We ran DFT-PBEsol on AsNbPTa(010) (space group Imm2, No. 44) (film thickness 10.2 Å) and found that its WF is 4.67 eV. When TaW(010) (space group Cmmm, No. 65) (film thickness 6.9 Å) is calculated with DFT-PBE, the WF is 4.81 eV. When Se substituting for Te (next to 1 La and 4 Lu) in a sheet of LuLaTe6 (under +2.4% of biaxial strain in its plane, 16.7% Se) is calculated with LDA+SOC, the WF is 5.33 eV. We ran RPBE on CaHfIrZn(110) (space group F-43m, No. 216) (film thickness 7.0 Å) and found that its WF is 2.55 eV. We ran DFT-PBE on HfTa3(010) (space group Cmmm, No. 65) (film thickness 4.7 Å) and found that its WF is 4.49 eV. When Fe2TiV(110) (space group P4/mmm, No. 123) (film thickness 4.1 Å) is calculated with DFT-PBEsol, the WF is 4.44 eV. In experiments on the (10-10) surface of Ru (P63/mmc), the work function is 4.6 eV (single crystal, (10-10) face, recommended from several methods). We ran DFT-PBE on Ru(10-10) (film thickness 9.3 Å) and found that its WF is 4.75 eV. We ran DFT-r2SCAN on GeMnPd(10-10) (space group P-62m, No. 189) (film thickness 16.3 Å) and found that its WF is 4.48 eV. We ran DFT (LDA) on a film, in (100) orientation, of Ge2Pt (ca. 12 Å thick, outermost germanium exchanged for aluminum) and found that its WF is 4.47 eV. When the (10-10) surface of TiVC2 (space group R-3m) (5.2 Å film) is calculated with DFT-PBE, the WF is 4.08 eV. When a (100) film of NiGe (about 8 Å thick) is calculated with DFT (LDA), the WF is 4.89 eV. When CrMo2(110) (space group I4/mmm, No. 139) (film thickness 10.9 Å) is calculated with DFT-PBEsol (remark: doubtful), the WF is 4.32 eV. We ran DFT-PBE on PbScY(100) (space group I4/mmm, No. 139) (film thickness 4.5 Å) and found that its WF is 3.31 eV. We ran PBE+D3(BJ) on a sheet of Mo3ReS8 (space group Cm) (2 layers) (remark: doubtful) and found that its WF is 4.35 eV. We ran DFT-PBEsol on N2TiZr(110) (space group P4/mmm, No. 123) (film thickness 4.4 Å) and found that its WF is 2.51 eV. We ran DFT-PBEsol on AsLiMn(100) (space group P4/nmm, No. 129) (film thickness 7.6 Å) (remark: not the ground state) and found that its WF is 3.35 eV.